Computed values

Q: What does DFT-r2SCAN give for WIr3Co2 (C2/m)?
A: The N(E) within ~0.2 eV of EF is 0.930 states/eV per atom, the spin polarization near the Fermi level is -37.40 % and the maximum local spin moment is 1.835 μ_B.

Q: What does DFT-r2SCAN give for W2Au10Zn3Pd (Amm2)?
A: The mean interatomic distance between zinc and its 12 nearest neighbouring atoms is 2.856 Å.

Q: What does SevenNet-l3i5 (machine-learned potential) give for ScTi3Ni8 (R3m)?
A: The volume per atom is 13 A^3/atom.

Q: What does DFT-PBEsol give for Hg substituting for In in InFeB2O6 (R-3) (1 in 7) (remark: not the ground state)?
A: The substitution energy E_sub is 4.0 eV.

Task: estimate the DFT-r2SCAN result for a Sn_Tl center in YPdTl (P31m) (1/9 substitution).
Answer: unit cell dimension a 7.812 Å, unit-cell parameter c 3.758 Å, average distance from the impurity site to the 4 nearest atoms 2.783 Å and change in cell volume per atom -0.296 %

Q: What does DFT-HSE06 give for a Sb_S center in stannite Cu2ZnSiS4 (I-42m) (1/16 substitution) (remark: doubtful)?
A: The calculated largest spacing between adjacent energy levels near the Fermi level is 1.107 eV, the total spin moment ms of the cell is 0.000 μ_B and the maximum local spin moment is 0.000 μ_B.
As measured, undoped Cu2ZnSiS4 (orthorhombic, wurtzite-derived, Pmn21) has a band gap of 3.25 eV.

Q: What does SOGGA give for Al substituting for Zn (next to 4 Se) in HgZn2Se2Te (P3m1) (1 in 8)?
A: The calculated highest occupied to lowest unoccupied eigenvalue gap is 0.000 eV.

Task: estimate the PET-MAD-S 1.6 (machine-learned potential) result for a Ga_Ge center in Ca2Cu3Ge (P63/mmc) (1/6 substitution).
Answer: substitution energy E_sub 0.4 eV

Q: What does DFT-r2SCAN give for Ti3Ru (Fm-3m)?
A: The N(E) within ~0.2 eV of EF is 0.689 states/eV per atom, the average vF is 4.242 10⁵ m/s, the spin polarization near the Fermi level is 0.66 % and the maximum local spin moment is 1.369 μ_B.

Q: What does WC give for the (0001) surface plane of Ru (R-3m) (t_film = 17.1 Å) (remark: doubtful: it includes the strain energy of another functional's geometry)?
A: The γ_surf is 2.8 J m⁻².

Task: estimate the SevenNet-0 (machine-learned potential) result for an Ag_Al center in 2H-AlN (1/36 substitution).
Answer: substitution energy E_sub 6.8 eV

Task: estimate the PET-OMat-S (machine-learned potential) result for Zn2Al3MnS8 (R-3m).
Answer: formation energy per atom -0.9 eV/atom

Q: What does DFT (LDA) give for the (101) surface plane of CaLa4Au5 (P4/mmm) (t_film = 10.8 Å)?
A: The electron work function is 3.5 eV.

Task: estimate the DFT-r2SCAN result for the (101) surface of Cr3B2 (P4/mbm) (6.3 Å film) (remark: doubtful).
Answer: net magnetization 0.2 μB per atom

Q: What does DFT-PBEsol give for Mg12CSe11 (Cc) (pair arrangement: intermediate)?
A: The total spin moment ms of the cell is 4 μ_B and the maximum local spin moment is 1.111 μ_B.

Task: estimate the DFT-r2SCAN result for the (100) surface plane of CaScSe2 (P4/nmm) (t_film = 6.0 Å).
Answer: γ_surf 0.9 J m⁻²